reaction Co(tmeda)Cl* → CoCl* + tmeda* on Co/Si-terminated CoSi2(110), tmeda: tetramethylethylenediamine / rev-vdW-DF2 (remark: DFT didn't follow the whole path) / Co-N distance in the transition state (breaking bond): 2.73 Å / magnitude of the transition state's imaginary frequency (rigid slab): 74 cm-1 / net Bader charge on the adsorbate in the transition state: -0.30 e / zero-point correction to the forward barrier: -0.03 eV
Al(acac)(CH3)2* → Al(CH3)2* + acac* on Ru(10-11), acac: acetylacetonate / r2SCAN+rVV10//rev-vdW-DF2 (remark: this method puts whole depositions too far uphill) / reaction energy (each species adsorbed separately): 0.60 eV
initially bare cubic TaN(100), after adsorbing 2.6 H per nm², reaction 1/2 H2(g) → H(surface), 0.77 nm² cell / r2SCAN+rVV10 (remark: not checked against measurements; r2SCAN+rVV10's magnetism here may be an artefact; the starting surface has a lower form) / mean reaction energy (from zero up to this coverage): -0.45 eV / mean reaction energy (from 1.3 per nm² up to this coverage): -0.42 eV
amorphous indium zinc oxide with an atomic In:Zn ratio of 2:1, O atom (bonded to 3 In and 1 Zn at 2.14 to 2.17 Å), quenched, defect-free, sample ID 3 / LAK on r2SCAN geometries (remark: such values missed their lab check; a learned potential made the glass) / quadrupole coupling C_Q of ¹⁷O: 2.65 MHz
ideal, defect-free fcc Cu, mode I loading normal to (335) at 0 K, fixed cross-section, no shear, slip suppressed by the minimum cell size, tension positive / RPBE / normal stress (at 18% strain): 17.4 GPa / normal stress (at 21% strain): 17.8 GPa / normal stress (at 22.5% strain): 17.8 GPa / normal stress (at 23.25% strain): 17.8 GPa / normal stress (at 24% strain): 17.8 GPa / normal stress (at 27% strain): 17.5 GPa
GaAl3P4 [P-43m], vanadium (V, which isn't a vacancy) on Al's site, an ordered alloy, with the pure elements as reservoirs / rev-vdW-DF2 with HSE06 band edges (remark: not checked against measurements) / formation energy with Fermi level in mid gap: 1.74 eV / most stable charge with Fermi level in mid gap: 0.00 e
amorphous In-Ga-Zn oxide (In:Ga:Zn = 1:1:2), O atom (bonded to 1 In and 3 Zn; 3.49 Å from the defect) at interstitial H (charge +1; as a hydroxyl; nearest metals Zn at 2.4 Å, Zn at 2.6 Å, Ga at 2.6 Å, In at 2.8 Å and Ga at 2.8 Å) / DFT-r2SCAN (remark: not checked against measurements; a learned potential made the glass; without the cell's charged background, about 0.2 eV higher per unit of positive charge; with the core hole its sign may differ) / initial-state O 1s binding-energy shift (relative to its element's mean in the defect-free film): 0.56 eV / initial-state O 1s binding-energy shift (relative to the same atom without the defect): 0.45 eV
atomic O adsorbed on Rh(211) precovered with 1.7 acac per nm², 1.78 nm² cell, acac: acetylacetonate / r2SCAN+rVV10//rev-vdW-DF2 (remark: the same calculation in rev-vdW-DF2 missed its lab check on clean surfaces; the slab's lower magnetic state isn't used) / formation energy (against H2O(g) and H2(g)): 0.09 eV
substitutional Ni at the Ti site 2.8 Å below the Si/Ti-terminated C54-TiSi2(131) surface, cell edges a₀ < b₀ < c₀ / rev-vdW-DF2 / height of Ni above the clean surface's top atoms: -3.10 Å / displacement of Ni from the lattice site: 0.29 Å / distance from Ni to the nearest Si: 2.42 Å / Bader charge of Ni: -0.26 e / largest displacement of a host atom: 0.31 Å
β-Ga2O3, F_O–Zn_Ga, charge +1, spin 1/2, on the Ga site with 4 O at a mean 1.84 Å and the O site with 3 Ga at a mean 1.91 Å, about C1 symmetry, nucleus: Ga with 4 O at 1.82 to 1.88 Å, 3.21 Å from the atom with the most spin / DD-PBE0 on HSE06 geometries / quadrupole coupling eQVzz/h of ⁶⁹Ga: 20.7 MHz / net spin on the atom (in its Voronoi cell): -0.003 electrons
W (bcc) sigma-5 (210)[001] symmetric tilt boundary containing P, solute coverage of one atom per 0.90 nm² / DFT-PBEsol (remark: the same calculation in r2SCAN missed its lab check; may depend strongly on the coverage) / segregation energy from a substitutional site in bulk W (negative if bound) (most stable site): -3.14 eV
AlN2Ti [I41/amd], V_Al–C complex, C coordination: 1 N, host N off-site / RPBE on rescaled r2SCAN geometries (remark: not checked against measurements; a site further from the vacancy may bind it more; the lone vacancy reconstructs, with one Ti atom moved from its own site to a site of Al) / binding energy of interstitial C to the vacancy (positive if they attract, without zero-point energy): -0.06 eV / binding energy of interstitial C to the vacancy (positive if they attract, with zero-point energy from r2SCAN): -0.05 eV
protonolysis reaction WCl6(g) + CH3CH2OH(g) → W(CH3CH2O)Cl5(g) + HCl(g) / PBE0-D3(BJ)//ωB97X-D3(BJ) (ωB97X-V for some structures) (remark: the same calculation in ωB97M-V missed its lab check on activation energies; part of the path wasn't followed, so the barrier may be higher) / activation enthalpy at 298 K (from separated reactants, singlet path): 62.4 kJ/mol
bare β-Si3N4(10-10), surface N atom (bonded to 3 Si; 2.0 Å below the adsorbate-free surface's top heavy atom; N-Si 1.74 to 1.76 Å) beside intact adsorbed Hf(NMe2)4, coverage 0.76 per nm² / r2SCAN on r2SCAN+rVV10 geometries (remark: at best metastable, as a reacted form is lower; a bond of the surface opens) / Bader charge of N (ground state): -2.31 e / Bader charge of N (with the core hole, counting its charge): -1.74 e
HfO2 [Pca21], Si on Hf's site next to Ta on Hf's site, charge +1, C1 symmetry, local vibrational mode: the 3rd highest of 3 / HSE06 at r2SCAN's lattice (remark: its lab check passed, but had no case like this; the structure may be metastable in r2SCAN; may lie within the host's longitudinal optical band) / harmonic wavenumber: 835 cm-1
monoclinic O2Zr [P21/c], Os_Zr defect, charge +3, spin 1/2, about C1 symmetry, nucleus: Zr with 7 O at 2.04 to 2.30 Å, 3.48 Å from the atom with the most spin / DFT-HSE06 / net spin on the atom (in its Voronoi cell): 0.005 electrons / net s spin on the atom (in its PAW sphere): 0.002 electrons / net p spin on the atom (in its PAW sphere): 0.001 electrons / net d spin on the atom (in its PAW sphere): 0.002 electrons
amorphous indium zinc oxide with an atomic In:Zn ratio of 1:3, In atom (with a share of the trapped electrons; neighbours O at 2.19, 2.24, 2.24 and 2.34 Å; nearest metal Zn at 2.78 Å; 2.46 Å from the defect) at interstitial H (charge -1; as a hydroxyl; nearest metals In at 2.5 Å, Zn at 2.5 Å, Zn at 2.6 Å, Zn at 2.6 Å and Zn at 2.7 Å) / LAK ΔSCF on r2SCAN geometries (remark: not checked against measurements; a learned potential made the glass; it may ionize in a larger cell; metals trap two of the electrons, and in HSE06 such forms are almost never as stable as charge +1; includes a lasting rearrangement of the glass; without the cell's charged background, about 0.2 eV higher per unit of positive charge) / core-level In 3d binding-energy shift (relative to its element's mean in the defect-free film): -0.91 eV
non-crystalline In–Ga–Zn oxide with [In]:[Ga]:[Zn] = 3:1:1, In atom (bonded to 6 O at 2.13 to 2.27 Å), quenched, defect-free, sample ID 5 / r2SCAN with semicore states (remark: such values missed their lab check, which had only other elements; a learned potential made the glass) / quadrupole coupling C_Q of ¹¹⁵In: -127 MHz
Ge(100)-(2×1), with one SH and one H on each dimer, and every SH on the same side of the row, etch step (*Ge)2(*GeH)Ge(SH) + HCl(g) → (*Ge)2(*GeH)GeCl + H2S(g) (HCl replacing SH), at the Ge that starts bonded to S at 2.27, Ge at 2.45, Ge at 2.46 and Ge at 2.51 Å, whose 2.27 Å bond breaks, 1.28 nm² cell / r2SCAN+rVV10 / length of the new Ge-Cl bond in the product: 2.21 Å
surface reaction AlH(CH3)2(ads) + RuCl4(ads) → AlH(CH3)2Cl(ads) + RuCl3(ads) on Al/Ru-terminated RuAl(110) / r2SCAN+rVV10//rev-vdW-DF2 (remark: the same calculation in rev-vdW-DF2 missed its lab check; close to its periodic image, so may depend on the cell's size; the barrier may be too low, as DFT didn't follow the whole path; the slab's lower magnetic state isn't used) / activation barrier from the separately adsorbed reactants: 0.92 eV
near-interface V_N–F defect in the Al2SiO5/GaN(0001) stack, 1.5 Å from the Al2SiO5/Ga-face GaN(0001) interface (interface 1), on the GaN side / HISS (remark: one site in one model; the defect moves or rebonds away from this site; not checked against measurements) / binding energy (positive if bound) relative to a free F atom (charge +1 before and after): 3.65 eV
Q³ α-cristobalite SiO2(101) surface (4.9 SiOH nm⁻²), band of the antisymmetric N-C stretch of CH2 bonded to C and N (mixed with the rock of CH3 bonded to C; rock of CH2 bonded to C and N; one mode per cell) at the reacting site after the step O-SiMe3* + SiH2(NEt2)2 → O-SiH2(NEt2)* + SiMe3(NEt2) (earlier: SiMe3(NMe2) binds at O-H and loses NMe2 as HNMe2), supercell cross-section 1.6 nm² / DFT-PBEsol (remark: the product may have lower forms) / mean length of the stretching bonds: 1.479 Å
Bi at the Σ7 symmetric tilt grain boundary of bcc Mo with boundary plane (321) and tilt axis [-111], solute coverage of one atom per 0.93 nm² / DFT-PBEsol (remark: the same calculation in r2SCAN missed its lab check) / segregation energy from a substitutional site in bulk Mo (negative if bound) (most stable site): -1.63 eV
bare silicon (001) surface with a 2×1 reconstruction, band of the Si-Si stretch of SiH bonded to two Cl and Si (mixed with the symmetric Si-Cl stretch of Cl bonded to Si; motion of the slab's own bonds; one mode per cell) at the reacting site after the step SiH2Cl2(g) → SiHCl2* + H* (at the two atoms of one dimer (bare Si and bare Si)), supercell cross-section 2.4 nm² / rev-vdW-DF2 (remark: the product may have lower forms) / mean length of the stretching bonds: 2.329 Å